Simulation summary

Ca3CoIn3Sn2 (P-62m), Cd substituting for Sn, 1 in 6 by vdW-DF-cx -> density of states within about 0.4 eV of the Fermi level 0.592 states/eV per atom
ordered InSn0.5Ge0.5Te2 (P2/m, No. 10) by rev-vdW-DF2 -> density of states within about 0.4 eV of the Fermi level 0.433 states/eV per atom, shear modulus (Hill average) 15.43 GPa, Young's modulus (Hill average) 41.17 GPa, Poisson's ratio (Hill average) 0.334
tetragonal Nb4N3 by N12 -> density of states within about 0.4 eV of the Fermi level 0.418 states/eV per atom
BaLaTe2 (R3m, No. 160), neutral La_Ba, 28 atoms/cell by r²SCAN+SOC -> density of states within about 0.4 eV of the Fermi level 0.572 states/eV per atom
Pt3Al (Pm-3m, No. 221), Si_Pt, Si doping level: 16.7% by OFR2 -> density of states within about 0.4 eV of the Fermi level 0.407 states/eV per atom
Sn5Ge4Si3 (Cm, No. 8), neutral v_Ge (next to 2 Ge and 2 Si), 36 atoms/cell by DFT (r2SCAN) -> density of states within about 0.4 eV of the Fermi level 0.158 states/eV per atom
TiAu4 (C2/m, No. 12), Pb_Au, 1/24 substitution by DFT (PBEsol) -> density of states within about 0.4 eV of the Fermi level 0.734 states/eV per atom
Mg4Pt5Al (P4/mmm, No. 123), Zn_Al, 1/4 substitution by DFT (PBEsol) -> density of states within about 0.4 eV of the Fermi level 0.243 states/eV per atom
MgAgZn (P-6m2, No. 187) by r²SCAN+D4 -> density of states within about 0.4 eV of the Fermi level 0.254 states/eV per atom
Mg4Ag3Ge (R-3m, No. 166), neutral v_Ge, 32 atoms/cell by HISS -> density of states within about 0.4 eV of the Fermi level 0.256 states/eV per atom
Fe2CoGa (P4/mmm, No. 123), neutral N_i, 32 atoms/cell by DFT (r2SCAN) -> density of states within about 0.4 eV of the Fermi level 0.567 states/eV per atom, spin polarisation near the Fermi level -38.33 %, net spin moment of the cell 53.27 μB, largest spin moment on one atom 2.815 μB
β-molybdenum monoboride (Cmcm, No. 63) by AM05 -> density of states within about 0.4 eV of the Fermi level 0.442 states/eV per atom